Simulation summary

HSE06 on r2SCAN geometries gives an O atom (bonded to 2 In and 1 Zn; to 3 In and 1 Zn without the defect; 3.00 Å from the defect) at an O vacancy (charge +2; the missing O was bonded to 2 In and 1 Zn; nearest metals Zn at 2.8 Å, In at 2.9 Å, Zn at 3.2 Å, In at 3.3 Å and Ga at 3.6 Å) in InGaZnO<sub>4</sub> in a low-density amorphous state at 5.53 g/cm³ (remark: such values missed their lab check; a learned potential made the glass) a ¹⁷O NMR quadrupolar coupling parameter C_Q of 4.98 MHz. LAK on r2SCAN geometries gives an O atom (bonded to 3 Ga at 1.88 to 1.92 Å) (the lower in coupling of 2 such) in Ga<sub>2</sub>O<sub>3</sub> in the amorphous phase (defect-free, quenched sample 2) (remark: such values missed their lab check; a learned potential made the glass) a ¹⁷O NMR quadrupolar coupling parameter C_Q of 4.98 MHz. r2SCAN with semicore states gives an O atom (bonded to 3 In and 1 Zn at 2.05 to 2.35 Å) in amorphous indium-zinc oxide (5:1 In:Zn) (defect-free, quenched sample 1) (remark: such values missed their lab check; a learned potential made the glass; the sign means little, as η is near 1) a ¹⁷O NMR quadrupolar coupling parameter C_Q of 3.51 MHz. HSE06 on r2SCAN geometries gives an O atom (bonded to 1 Ga and 3 Zn; 3.09 Å from the defect) at interstitial H (charge +1; as a hydroxyl; nearest metals Zn at 2.3 Å, Ga at 2.4 Å, Ga at 2.7 Å, Zn at 2.8 Å and Zn at 3.2 Å) in amorphous multicomponent oxide with In, Ga and Zn cations in a mole ratio of 1:1:4 (remark: such values missed their lab check; a learned potential made the glass; includes a lasting rearrangement of the glass) a ¹⁷O NMR quadrupolar coupling parameter C_Q of -2.68 MHz. DFT-r2SCAN gives an O atom (bonded to 1 In, 1 Ga and 2 Zn; 3.21 Å from the defect) at interstitial H (charge +1; as a hydroxyl; nearest metals Zn at 2.4 Å, In at 2.4 Å, Zn at 2.5 Å, Zn at 2.7 Å and Zn at 2.7 Å) in amorphous multicomponent oxide with In, Ga and Zn cations in a mole ratio of 1:3:2 (remark: such values missed their lab check; a learned potential made the glass) a ¹⁷O NMR quadrupolar coupling parameter C_Q of -2.82 MHz and an EFG asymmetry parameter η of 0.58. LAK on r2SCAN geometries gives an O atom (bonded to 1 In, 1 Ga and 1 Zn at 1.85 to 2.15 Å) in amorphous multicomponent oxide with In, Ga and Zn cations in a mole ratio of 1:1:2 (defect-free, quenched sample 6) (remark: such values missed their lab check; a learned potential made the glass) a ¹⁷O NMR quadrupolar coupling parameter C_Q of 6.29 MHz. DFT-r2SCAN gives an O atom (neighbours In at 2.06 Å (which has 4 O), In at 2.09 Å (5 O), In at 2.25 Å (6 O), In at 2.54 Å (7 O); 2.5 Å from the defect) at an O vacancy holding one H (charge +1; as H on metal; the missing O was bonded to 3 In; nearest metals In at 2.1 Å, In at 2.1 Å, In at 2.6 Å, In at 3.3 Å and Zn at 3.5 Å) in amorphous multicomponent oxide with In, Ga and Zn cations in a mole ratio of 2:1:2 (remark: such values missed their lab check; a learned potential made the glass) a ¹⁷O NMR quadrupolar coupling parameter C_Q of 2.88 MHz and an EFG asymmetry parameter η of 0.50. DFT-r2SCAN predicts that an O atom (bonded to 4 Zn; 3.53 Å from the defect) at an O vacancy holding two H (charge +2; as one H on metal and a hydroxyl; the missing O was bonded to 2 In and 2 Zn; nearest metals Zn at 1.9 Å, In at 2.0 Å, In at 2.3 Å, Zn at 3.0 Å and Zn at 3.5 Å) in amorphous indium-zinc oxide (1:2 In:Zn) (remark: such values missed their lab check; a learned potential made the glass) has a ¹⁷O NMR quadrupolar coupling parameter C_Q of 0.88 MHz and an EFG asymmetry parameter η of 0.87. DFT-r2SCAN predicts that an O atom (bonded to 3 In and 1 Zn; 3.02 Å from the defect) at an O vacancy (charge +2; the missing O was bonded to 3 In; nearest metals In at 2.1 Å, In at 2.4 Å, In at 2.5 Å, Ga at 3.1 Å and Zn at 3.5 Å) in amorphous multicomponent oxide with In, Ga and Zn cations in a mole ratio of 5:1:3 (remark: such values missed their lab check; a learned potential made the glass) has a ¹⁷O NMR quadrupolar coupling parameter C_Q of 3.82 MHz and an EFG asymmetry parameter η of 0.23. HSE06 on r2SCAN geometries predicts that an O atom (bonded to 3 In and 1 Ga; 2.57 Å from the defect) at interstitial H (charge -1; as H on metal; nearest metals In at 1.9 Å, In at 1.9 Å, Ga at 2.5 Å, Ga at 2.6 Å and In at 3.2 Å) in amorphous indium-gallium oxide (2:1 In:Ga) (remark: such values missed their lab check; a learned potential made the glass; usually not the lowest form at this charge; includes a lasting rearrangement of the glass) has a ¹⁷O NMR quadrupolar coupling parameter C_Q of 2.59 MHz. LAK on r2SCAN geometries predicts that an O atom (bonded to 2 In and 1 Ga; 2.58 Å from the defect) at an O vacancy holding two H (charge +2; as one H on metal and a hydroxyl; the missing O was bonded to 2 In and 2 Ga; nearest metals Ga at 2.0 Å, In at 2.2 Å, Ga at 2.2 Å, In at 2.7 Å and Ga at 3.4 Å) in amorphous indium-gallium oxide (3:1 In:Ga) (remark: such values missed their lab check; a learned potential made the glass) has a ¹⁷O NMR quadrupolar coupling parameter C_Q of 5.02 MHz. LAK on r2SCAN geometries predicts that an O atom (bonded to 4 In at 2.10 to 2.38 Å) in amorphous In2O3 (defect-free, quenched sample 3) (remark: such values missed their lab check; a learned potential made the glass; the sign means little, as η is near 1) has a ¹⁷O NMR quadrupolar coupling parameter C_Q of 2.25 MHz. LAK on r2SCAN geometries predicts that an O atom (bonded to 2 In and 1 Ga; 3.83 Å from the defect) at interstitial H (charge -1; as a hydroxyl; nearest metals Ga at 2.5 Å, In at 2.7 Å, In at 3.0 Å, In at 3.0 Å and In at 3.3 Å) in amorphous multicomponent oxide with In, Ga and Zn cations in a mole ratio of 3:1:1 (remark: such values missed their lab check; a learned potential made the glass; it may ionize in a larger cell; metals trap two of the electrons, and in HSE06 such forms are almost never as stable as charge +1; includes a lasting rearrangement of the glass) has a ¹⁷O NMR quadrupolar coupling parameter C_Q of 3.29 MHz. LAK on r2SCAN geometries predicts that an O atom (bonded to 3 In and 1 Zn; 3.83 Å from the defect) at an O vacancy (charge +2; the missing O was bonded to 2 In and 1 Ga; nearest metals In at 2.3 Å, In at 2.4 Å, Ga at 2.6 Å, Zn at 3.4 Å and Ga at 3.5 Å) in amorphous In-Ga-Zn oxide (In:Ga:Zn = 3:1:2) (remark: such values missed their lab check; a learned potential made the glass) has a ¹⁷O NMR quadrupolar coupling parameter C_Q of 1.21 MHz. LAK on r2SCAN geometries predicts that an O atom (bonded to 2 In, 1 Ga and 1 Zn at 1.90 to 2.28 Å) in amorphous multicomponent oxide with In, Ga and Zn cations in a mole ratio of 2:1:1 (defect-free, quenched sample 3) (remark: such values missed their lab check; a learned potential made the glass) has a ¹⁷O NMR quadrupolar coupling parameter C_Q of 1.67 MHz. HSE06 on r2SCAN geometries predicts that an O atom (bonded to 2 In and 2 Zn; 2.85 Å from the defect) at an O vacancy (charge 0; the missing O was bonded to 4 Zn; nearest metals Zn at 1.5 Å, Zn at 1.9 Å, Zn at 2.2 Å, Zn at 2.3 Å and Zn at 3.3 Å) in amorphous indium-zinc oxide (1:3 In:Zn) (remark: such values missed their lab check; a learned potential made the glass; includes a lasting rearrangement of the glass) has a ¹⁷O NMR quadrupolar coupling parameter C_Q of -2.50 MHz. DFT-r2SCAN predicts that an O atom (bonded to 4 In; 3.15 Å from the defect) at an O vacancy holding one H (charge -1; as H on metal; the missing O was bonded to 4 In; nearest metals In at 1.8 Å, In at 2.0 Å, In at 2.6 Å, In at 2.8 Å and In at 3.4 Å) in amorphous multicomponent oxide with In, Ga and Zn cations in a mole ratio of 4:1:1 (remark: such values missed their lab check; a learned potential made the glass; it may ionize in a larger cell; metals trap two of the electrons, and in HSE06 such forms are almost never as stable as charge +1) has a ¹⁷O NMR quadrupolar coupling parameter C_Q of 2.40 MHz and an EFG asymmetry parameter η of 0.30. LAK on r2SCAN geometries gives an O atom (bonded to 3 Ga; 3.48 Å from the defect) at an O vacancy (charge 0; the missing O was bonded to 3 Ga; nearest metals Ga at 1.4 Å, Ga at 1.5 Å, Ga at 2.1 Å, Ga at 3.2 Å and Ga at 3.3 Å) in amorphous gallium-zinc oxide (5:1 Ga:Zn) (remark: such values missed their lab check; a learned potential made the glass; the sign means little, as η is near 1) a ¹⁷O NMR quadrupolar coupling parameter C_Q of 3.78 MHz. DFT-r2SCAN gives an O atom (bonded to 2 In and 2 Zn; 3.72 Å from the defect) at interstitial H (charge -1; as a hydroxyl; nearest metals In at 2.4 Å, In at 2.5 Å, Ga at 2.9 Å, Ga at 2.9 Å and In at 3.1 Å) in amorphous multicomponent oxide with In, Ga and Zn cations in a mole ratio of 4:2:3 (remark: such values missed their lab check; a learned potential made the glass; it may ionize in a larger cell; metals trap two of the electrons, and in HSE06 such forms are almost never as stable as charge +1; includes a lasting rearrangement of the glass) a ¹⁷O NMR quadrupolar coupling parameter C_Q of 2.05 MHz and an EFG asymmetry parameter η of 0.27. LAK on r2SCAN geometries predicts that an O atom (bonded to 4 In; 2.85 Å from the defect) at an O vacancy (charge 0; the missing O was bonded to 1 In and 2 Ga; nearest metals Ga at 1.6 Å, In at 1.6 Å, Ga at 2.7 Å, Ga at 3.0 Å and In at 3.2 Å) in amorphous In-Ga oxide (In:Ga = 1:1) (remark: such values missed their lab check; a learned potential made the glass) has a ¹⁷O NMR quadrupolar coupling parameter C_Q of 1.58 MHz. r2SCAN with semicore states gives an O atom (bonded to 1 In and 3 Ga at 1.90 to 2.29 Å) in amorphous multicomponent oxide with In, Ga and Zn cations in a mole ratio of 2:2:1 (defect-free, quenched sample 5) (remark: such values missed their lab check; a learned potential made the glass) a ¹⁷O NMR quadrupolar coupling parameter C_Q of -1.51 MHz. DFT-r2SCAN predicts that an O atom (bonded to 2 In and 1 Ga; 3.52 Å from the defect) at interstitial H (charge +1; as a hydroxyl; nearest metals Zn at 2.4 Å, Ga at 2.4 Å, In at 2.4 Å, Ga at 2.8 Å and In at 2.8 Å) in amorphous multicomponent oxide with In, Ga and Zn cations in a mole ratio of 1:2:1 (remark: such values missed their lab check; a learned potential made the glass) has a ¹⁷O NMR quadrupolar coupling parameter C_Q of 3.53 MHz and an EFG asymmetry parameter η of 0.52. HSE06 on r2SCAN geometries gives an O atom (bonded to 4 Ga; 2.63 Å from the defect) at interstitial H (charge +1; as a hydroxyl; nearest metals Ga at 2.4 Å, Ga at 2.5 Å, In at 2.7 Å, Ga at 2.8 Å and Ga at 3.0 Å) in amorphous indium-gallium oxide (1:5 In:Ga) (remark: such values missed their lab check; a learned potential made the glass) a ¹⁷O NMR quadrupolar coupling parameter C_Q of -2.81 MHz.